First-principles data

Hf₃Pd₂PtGa₃ (P6̄) by DFT (r2SCAN) → DOS at the Fermi level (SOC included) 0.36 per eV per atom
ZrSiAs (P4/nmm) by DFT (r2SCAN) → real dielectric function ε1(633 nm) 9.9, imaginary part of the dielectric function at 633 nm 12
LiAcPH (P4/nmm) by DFT (r2SCAN) → electron effective mass 0.35 mₑ
La₃PdAg₂ (Cmmm) by DFT (r2SCAN) → volume-normalized absorption cross section of a small nanosphere in water (400–700 nm) 23 μm²/μm³, volume-normalized absorption cross section of a small nanosphere in water (700–1350 nm) 8.6 μm²/μm³
La₂Pd₂Ge (C2/c) by DFT (r2SCAN) → Im ε_inter at ħω = 3 eV 11, Im ε_inter at ħω = 5 eV 9.5
Ta₅AlB₂ (I4/mcm) by DFT (r2SCAN) → cell volume per atom 14.4 Å3/atom
NbFe (Pm3̄m) by DFT (r2SCAN) → Nb–Fe nearest-neighbor distance 2.67 angstrom
Nb₆PdAu (Pm3̄) by DFT (r2SCAN) → stiffness coefficient c11 358 GPa, stiffness coefficient c12 112 GPa, stiffness coefficient c44 49.3 GPa
Hf3TiO8 (I-42m) by hybrid DFT (HSE06) → computed VBM–CBM gap 5.16 eV
copper metaphosphate (C2/c) by r2SCAN shifted to the HSE06 gap → photon energy hν at the 1 per micron onset of direct absorption 4.06 eV, computed optical absorption onset relative to Eg 0.19 eV, photon energy hν at the 10 per micron onset of direct absorption 4.14 eV, direct contribution to the absorption coefficient at 589 nm 0.00 per μm, photovoltaic efficiency limit of a 0.5 μm film from direct optical transitions 0.0 %
MnNbVO6 (Cm) by r2SCAN+U → Néel temperature TN 18 K, TMF 32 K, paramagnetic Curie–Weiss temperature 27 K, magnon bandwidth 5.6 meV, maximum spin wave speed c_max 0.40 km/s, smallest spin wave velocity 0.17 km/s
La3Pt2Ag2Ge4 (Immm) by DFT (r2SCAN) → density of states at the Fermi level 0.59 per eV per atom
ordered Hf₀.₇₅Ti₀.₂₅V₂ (Cm) by DFT (r2SCAN) → maximum ρλ over the transport axes 24.8 ×10⁻¹⁶ Ω m², transport spin polarisation -1 %
NbV₂Si₆ (C222) by DFT (r2SCAN) → mean net atomic charge of Nb from Bader analysis 0.84 e, mean net atomic charge of V from Bader analysis 0.91 e, mean net atomic charge of Si from Bader analysis -0.44 e
Sr₄Ti₃VO₁₂ (I4/mmm) by r2SCAN+U → V–O nearest-neighbor distance 1.92 angstrom, Ti–O nearest-neighbor distance 1.94 angstrom, Sr–O nearest-neighbor distance 2.75 angstrom
SrSn4 (Imma) by DFT (r2SCAN) → volume-normalized absorption cross section of a small nanosphere in water (400–700 nm) 11 μm²/μm³, volume-normalized absorption cross section of a small nanosphere in water (700–1350 nm) 2.6 μm²/μm³
Sr₃Ag₄Ge₂ (C2/m) by DFT (r2SCAN) → stiffness coefficient c44 18.0 GPa, stiffness coefficient c55 20.0 GPa, stiffness coefficient c66 16.0 GPa, stiffness coefficient c15 -11.0 GPa, stiffness coefficient c25 -9.0 GPa, stiffness coefficient c35 -9.9 GPa
cubic Ba₂BiSbO₆ by DFT (r2SCAN) → shear modulus 65.4 GPa, elastic modulus (E) 169 GPa, Poisson ratio 0.29, ρ 7.38 g cm⁻³, bulk modulus 134 GPa, A^U 0.47
Sr2Au2Al3 (C2/m) by DFT (r2SCAN) → Im ε_inter at ħω = 3 eV 9.8, Im ε_inter at ħω = 5 eV 4.3
Gd₂PuO₆ (Immm) by r2SCAN+U → total magnetic moment per atom 1.78 μB per atom
C₄H₆ON₂S₂ (P1̄) by r2SCAN+rVV10 → H–N nearest-neighbor distance 1.03 angstrom, C–H nearest-neighbor distance 1.09 angstrom, C–N nearest-neighbor distance 1.30 angstrom, C–O nearest-neighbor distance 1.31 angstrom, C–S nearest-neighbor distance 1.67 angstrom
LaIr3Sn2 (P6/mmm) by DFT (r2SCAN) → 5s-projected electron count per Sn site in the occupied bands 1.3, occupied Sn 5s band center relative to the Fermi level -8.60 eV, 5p-projected electron count per Sn site in the occupied bands 2.6, occupied Sn 5p band center relative to the Fermi level -4.08 eV
FeCo₄Al₃ (P4/mmm) by DFT (r2SCAN) → local magnetic moment on Fe 3.03 μ_B
BaCu₃Ga₂ (C2/m) by DFT (r2SCAN) → unscreened free-electron (Drude) plasma energy 4.00 eV, lowest principal unscreened plasma frequency 2.37 eV, lowest plasmon energy 11.02 eV, negative of the ratio of the real to the imaginary part of the permittivity at 633 nm 0.39, percentage of solar radiation absorbed by an opaque slab 36 %, visible transmittance T_vis at a film thickness of 10 nm 34 %